Computed values

At the GGA-PBE level, the (101) surface of Ni2B [I4/mcm] (6.4 Å film) shows a work function of 4.91 eV. At the rev-vdW-DF2 level, a freestanding sheet of Hf<sub>2</sub>S<sub>2</sub>SeTe [Pm] (2L) (remark: doubtful) shows a work function of 5.12 eV. According to r²SCAN, the (100) surface of YNi2B2C [I4/mmm] (5.3 Å film) has a work function of 4.08 eV. According to GGA-PBEsol, a film, in (110) orientation, of cupric selenide (~8 Å thick) has a work function of 5.59 eV. According to optB88-vdW, the (110) surface of Fe2PtNi [Pmmm] (4.2 Å film) has a work function of 4.81 eV. At the r²SCAN level, the TiTaCN(11-20) surface [R3m] (film thickness 7.7 Å) shows a work function of 3.52 eV. At the rev-vdW-DF2 level, a freestanding sheet of NbW<sub>3</sub>S<sub>8</sub> [Cm] (layer count 1) shows a work function of 5.97 eV. According to GGA-PBEsol, the (001) surface of NbO2 [C2/m] (18.9 Å film) has a work function of 2.69 eV.